Calculated properties

Crystal; Space group; System; Method; Remark; Result
a shorted capacitor of wurtzite Al0.67Sc0.33N (0001) between SrO-ended SrRuO3(001) electrodes; -; 8 cation planes thick, ordered alloy with zigzag chains of the rarer cation, cubic perovskite SrRuO3 strained to fit the film, abrupt single-domain model, polarity named as it started, planes counted from the interface that the polarization points away from; r2SCAN+rVV10; "not checked against measurements; the electrode is strained by up to 6.2%; the film didn't stay uniform, so its phase and any polarization are only the starting ones; an electrode reconstructed"; "average Bader charge of the cations in cation plane 7 2.22 e; average Bader charge of the cations in cation plane 8 2.22 e"
amorphous phase of Si3N4; -; reaction Si-N + NH3 → Si-NH2 + H-N of one molecule with one Si-N bond, at one 1.74 Å bond picked as typical, with the attacked Si bonded to 4 N, and the leaving N to 3 Si at angles of 109° and 130° to the bond, before the molecule comes; r2SCAN+rVV10; a learned potential made the glass; "Bader atomic charge Q of the attacked silicon centre 3.10 e; leaving N Bader charge -2.32 e"
isolated Ti⁰–Ge⁰ atom pair; -; lowest electronic state found, relative to the separate atoms; scalar-relativistic r2SCAN; "not checked against measurements; r2SCAN's free Ti atom has a configuration that isn't the lowest in CCSD(T)"; "potential energy of interaction with the atoms 0.9 Å apart 158.5 eV; potential energy of interaction with the atoms 1 Å apart 101.1 eV; potential energy of interaction with the atoms 1.1 Å apart 64.43 eV; potential energy of interaction with the atoms 1.2 Å apart 41.01 eV; potential energy of interaction with the atoms 1.3 Å apart 25.85 eV; potential energy of interaction with the atoms 1.4 Å apart 16.22 eV"
gaseous SnMe(NMe2)3⁻; -; doublet, anion of: tris(dimethylamido)(methyl)tin; ωB97X-D3(BJ); -; largest ∠N–Sn–N 166 degrees
α-quartz SiO2(0001) with 9.7 F per nm²; -; etch step (*O)2SiF2 + FNO(g) → (*O)SiF3 + *ONO (FNO breaking the Si-O back bond), 1.44 nm² cell; HSE06-D3(BJ)//r2SCAN+rVV10; "r2SCAN+rVV10 missed its lab check on barriers; a lower path may exist"; "E_a (from the adsorbed state) 0.85 eV; transition state energy E_TS referenced to the free reactants 0.73 eV; reverse barrier height 0.33 eV; E_a,overall (largest value of later-state energy minus earlier-state energy) 0.85 eV"
gaseous AlMe2(GeH3); -; name: (germyl)dimethylaluminium; ωB97M-V//ωB97X-D3(BJ); not checked against measurements; "vertical ionization potential 9.14 eV; adiabatic ionization potential 8.29 eV; adiabatic EA 0.41 eV; first VDE of the corresponding monoanion 1.16 eV"
W(110) with adsorbed TiF4 and no other surface species or termination layer; -; coverage 0.88 per nm², intact; rev-vdW-DF2; -; d_min(Ti_ads-W_surf) 2.64 angstrom
c-CCH(O)CH2CHCHCH/Ru(10-11); -; -; rev-vdW-DF2; -; "sum of net atomic Bader charges over the adsorbate -1.07 e; Δφ on adsorption at 0.93 nm² per adsorbate -0.74 eV; highest harmonic vibrational frequency of the adsorbate 2981 cm⁻¹"
tetragonal (P42/nmc) ZrO2 with Y on 12.5% of the cation sites and Mo on 6.25% of the cation sites; -; stress-free, one quasi-random Zr26Y4Mo2O64 cell; HSE06 on r2SCAN+rVV10 geometries; not checked against measurements; "highest occupied level relative to that of the polar Pca2_1 phase, aligned at the anions -0.13 eV; CBM relative to the polar Pca21 phase's CBM, anion-aligned 0.44 eV"
V_O near the a-SiO2/a-InGaZnO4 interface; -; 4.1 Å into the amorphous SiO2 from interface 1, at a site bonded to 2 Si; HSE06 hybrid DFT; one site in one model; "total spin magnetic moment (q = +2) 0.00 μB; nearest Si–Si spacing across the vacancy for q = +2 5.17 angstrom"
otherwise H-terminated Si(001)-(2×1) with rebonded SB steps; -; "reaction SiH3* + H* → SiH2* + H2(g) (elimination from an adsorbed fragment; the group's H leaves with the other site's H) at two neighbouring rebonded atoms at a step's foot (Si-SiH3 and Si-H), 4.73 nm² cell"; HSE06-D3(BJ)//r2SCAN+rVV10 with a ωB97M-V cluster correction; not checked against measurements; "E_act 3.36 eV; E_b,rev referenced to the adsorbed products 2.07 eV"
an isolated pair of neutral O and Bi atoms; -; lowest electronic state found, spin-unrestricted; scalar-relativistic r2SCAN; -; expectation value of S² at a separation of 1.8 Å 0.76
the second intermediate in the aqueous cleavage of the Si-N bond of SiH2(NH2)-NHSiH3 (a cluster model of hydrogen-rich nitride or polysilazane) by HF with H3O⁺; -; "3 further explicit waters, etchant at 1 mol/L, its parts already together, associative path; at this point: adduct"; ωB97M-V/SMD//B3LYP-D4; -; "WBI(Si–N_leaving) 0.41; IAO partial charge of the central Si 1.28 e; IAO atomic charge on the departing N atom -0.93 e; Si-O WBO (newly formed bond) 0.72"
Pt2Mo-type VNi2; Immm; -; r2SCAN meta-GGA; not checked against measurements; "V-s fraction of the projected DOS at the Fermi energy 3 %; V-p fraction of the projected DOS at the Fermi energy 1 %; V d contribution to the projected density of states at the Fermi level 43 %; Ni-s fraction of the projected DOS at the Fermi energy 2 %; Ni-p fraction of the projected DOS at the Fermi energy 4 %; Ni d contribution to the projected density of states at the Fermi level 48 %"
a-InGaZnO4 (low density, 5.53 g/cc); -; "In atom (with a share of the trapped electrons; neighbours O at 2.19, 2.20 and 2.22 Å; nearest metal In at 2.98 Å; 2.71 Å from the defect) at interstitial H (charge -1; as a hydroxyl; nearest metals Zn at 2.5 Å, Ga at 2.6 Å, In at 2.7 Å, Zn at 2.8 Å and Ga at 3.0 Å)"; r2SCAN meta-GGA; "such values missed their lab check, which had only other elements; a learned potential made the glass; the structure isn't a minimum in HSE06; metals trap two of the electrons, and in HSE06 such forms are almost never as stable as charge +1; includes a lasting rearrangement of the glass"; "quadrupole coupling constant C_Q of ¹¹⁵In -323 MHz; asymmetry parameter of the nuclear quadrupole interaction 0.59"
the reaction CH2CHCH2O* + O* → CH2CHCHO* + OH* on Rh(111); -; -; RPBE//rev-vdW-DF2; not checked against measurements; reaction energy with each species adsorbed separately -0.26 eV